formula  symmetry  system  lab value  functional  remark  result
LaCN2I  P21/m  -  -  r2SCAN50  -  theoretical bandgap 5.63 eV
CaPd$_2$Ge$_2$  I4/mmm, tetragonal  -  -  r2SCAN meta-GGA  -  bulk resistivity at room temperature 23.3 uOhm cm
Nb$_4$B$_2$SnTe  P$\bar{6}$m2, hexagonal  -  -  r2SCAN meta-GGA  -  DOS within ~0.2 eV of E$_F$ 0.378 states/eV per atom
Ga2SeSTe  Cc  -  -  SevenNet-l3i5 (machine-learned potential)  -  atomic volume 28.7 Å^3/atom
TaWMoN$_3$  R3, rhombohedral  -  -  GGA-PBEsol  -  E$_f$ -0.72 eV per atom
Cu$_2$SnTe$_3$  Imm2, orthorhombic  (001)-plane biaxial strain: +1.6%, cell clamped out of plane  -  PET-MAD-S 1.6 (machine-learned potential)  -  lowest Γ-point phonon frequency excluding acoustic modes (imaginary reported as negative) 50.27 cm⁻¹
Pd2Cl5F3  Cm  -2.4% biaxial strain in the (001) plane  -  GGA-PBEsol  -  atomic volume 18.3 Å^3/atom
Cs$_2$TiSe$_3$  Cmcm, orthorhombic  (010)-plane biaxial strain: +2%, cell clamped out of plane  -  r2SCAN meta-GGA  -  lowest Γ-point phonon frequency excluding acoustic modes (imaginary reported as negative) 30.00 cm⁻¹
CuAl$_2$AsTe$_2$  I$\bar{4}$m2, tetragonal  -  -  r2SCAN meta-GGA  without LO-TO splitting  maximum zone-center phonon frequency (no LO-TO splitting) 369 cm⁻¹
BaO$_2$  C2/m, monoclinic  -  BaO2 (I4/mmm): refractive index = 1.775 (at 589 nm, middle principal value)  HSE06+BSE  -  E$_B$ of the lowest-lying direct exciton 1.056 eV; index of refraction n at a wavelength of 589 nm accounting for electron-hole attraction 1.912
Cd$_4$ZnS$_4$Se  R3m, rhombohedral  (0001)-plane biaxial strain: +3.6%, cell clamped out of plane  -  HISS+SOC  -  theoretical minimum direct band gap 2.232 eV
SrMg$_2$InZn  I4mm, tetragonal  -  -  MS-B86bl  -  DOS within ~0.2 eV of E$_F$ 0.603 states/eV per atom
Mn$_2$CoAl  F$\bar{4}$3m, cubic  [001] axis strained uniaxially by +1%  unstrained Mn2CoAl (inverse Heusler, F-43m): saturation moment per atom = 0.487 μB (arc-melted)  HSE06 hybrid DFT  -  magnetic moment per atom 2.02 Bohr magnetons per atom
Ca$_2$NiPt$_3$  R$\bar{3}$m, rhombohedral  -  -  r2SCAN meta-GGA  -  ρ 11.34 g/cm³; nearest-neighbor distance averaged over all atoms 2.743 Å; a-axis lattice constant 5.428 Å; c 12.47 Å; ⟨d⟩ from the Ni site to its 6 NNs 2.603 Å
RbBrF$_6$  R$\bar{3}$m, rhombohedral  -  -  r2SCAN+D3(BJ)-ATM  -  atomic volume 16.2 Å^3/atom
Si$_2$CSn  Fmm2, orthorhombic  biaxial ε$_∥$ = +3%, (010) plane  -  r2SCAN meta-GGA  -  strain energy per atom 22.13 meV atom⁻¹; mean in-plane normal stress in the tension-positive convention 6.030 GPa
Na$_3$Sr$_3$P$_2$Sb  P$\bar{6}$2m, hexagonal  -  -  vdW-DF2  -  elastic modulus C$_{33}$ 76.81 GPa; elastic modulus C$_{44}$ 26.76 GPa; Poisson's ratio (Hill) 0.200; longitudinal wave velocity of the polycrystalline aggregate 4.577 km/s; transverse sound velocity v$_t$ of the polycrystalline aggregate 2.803 km/s; Debye temperature from elastic constants 300.2 K
BaAu2SiTe4  I222  -  -  SCAN  -  theoretical minimum direct band gap 0.546 eV
Zr$_2$SnS$_2$Se$_4$  P3m1, trigonal  [11$\bar{2}$0] axis strained uniaxially by +1.2%  -  HISS  -  theoretical minimum direct band gap 1.953 eV
LaScRhSi$_2$  I$\bar{4}$m2, tetragonal  -  -  DFT-LDA  -  DOS within ~0.2 eV of E$_F$ 0.500 states/eV per atom
MgLu$_2$SnO$_6$  R$\bar{3}$, rhombohedral  at the lattice parameters of MgLa$_2$SnO$_6$  -  r2SCAN+D3(BJ)  -  lowest Γ-point phonon frequency excluding acoustic modes (imaginary reported as negative) 115.0 cm⁻¹; ε$_∞$ (isotropic average) 3.820; long-wavelength refractive index n$_∞$ averaged over polarisation directions 1.955; birefringence (n$_e$ − n$_o$) -0.037
Sc2Ga2InN5  Immm  -  -  SevenNet-0 (machine-learned potential)  -  modulus of rigidity (Hill average) 96.29 GPa; isotropic Young's modulus in the Voigt–Reuss–Hill (VRH) scheme 247.6 GPa; highest phonon frequency at q = 0 for the cell used in the calculation 603.1 cm⁻¹; Poisson's ratio (Hill) 0.286; longitudinal wave velocity of the polycrystalline aggregate 7.231 km/s; transverse sound velocity v$_t$ of the polycrystalline aggregate 3.961 km/s
LaAs$_2$P  Pm, monoclinic  -  -  HSEsol  -  theoretical bandgap 0.00 eV
Sc$_2$HfCdC  P4/mmm, tetragonal  -  -  r2SCAN meta-GGA  -  atomic volume 18.5 Å^3/atom